Calculated properties

rev-vdW-DF2 gives a 2D form of ordered WSe0.5Te1.5 in C2/m (1 monolayer) a hole effective mass m_h* harmonically averaged over directions of 0.460 m_e.

PW91 predicts that ordered In0.5Ga0.5AlSb0.5As2.5 in Cm has a hole effective mass m_h* harmonically averaged over directions of 0.437 m_e.

PBE+D3(BJ) gives a sheet of CdHgBr4 in C2/m (2 layers) (remark: doubtful) a hole effective mass m_h* harmonically averaged over directions of 0.950 m_e.

WC gives KO3RbSn2 in R-3m a hole effective mass m_h* harmonically averaged over directions of 0.184 m_e.

PBEsol predicts that CdZnGeO4 in Pmma (remark: doubtful) has a hole effective mass m_h* harmonically averaged over directions of 2.946 m_e.

PBE predicts that Ga3O8ScZn2 in R-3m has a hole effective mass m_h* harmonically averaged over directions of 1.557 m_e, a Voigt–Reuss–Hill shear modulus of 72.43 GPa, a Young's modulus E in the Hill approximation of 188.8 GPa, a highest zone-center phonon frequency of the computed cell of 645.2 1/cm, a mixing enthalpy with respect to Fd-3m ZnGa2O4 and Fd-3m ZnSc2O4 of 23.88 meV/atom and a ν_VRH of 0.303.

r2SCAN predicts that a 2D form of Hf2S4Se2Zr in C2/m (1 monolayer) has a hole effective mass m_h* harmonically averaged over directions of 0.241 m_e.

TPSS predicts that a sheet of Sn2SSe3 in Pc (2 layers) has a hole effective mass m_h* harmonically averaged over directions of 0.389 m_e.